DFT results

Within transition-state theory on rev-vdW-DF2//r2SCAN+rVV10 (no better than guessing on published processes), the initial uptake of tricarbonyl(trimethylenemethane)ruthenium after the inhibitor butanal (100 Pa; a layer with a one-molecule gap in each cell wherever it stays) on pristine Ru(0001) against hydroxylated m-ZrO2(-111) carrying 4.5 μ-OH per nm² (P_prec = 10 Pa) (remark: this method missed its lab check on sticking probabilities; first steps on ideal surfaces, not a film's selectivity; the limits are for a further step that takes 1 s or no time; this approach missed its lab check on selectivity; uptake on Ru(0001) is rough; uptake on ZrO2 is rough) is found to have a lower limit of log10 of the uptake-rate ratio Ru(0001)/ZrO2 at 150 °C of 3.6, a lower limit of log10 of the uptake-rate ratio Ru(0001)/ZrO2 at 250 °C of 3.2, a lower limit of log10 of the uptake-rate ratio Ru(0001)/ZrO2 at 350 °C of 2.9, an upper limit of log10(R_Ru(0001)/R_ZrO2) for uptake at 150 °C of 9.4, an upper limit of log10(R_Ru(0001)/R_ZrO2) for uptake at 250 °C of 10.2 and an upper limit of log10(R_Ru(0001)/R_ZrO2) for uptake at 350 °C of 8.8.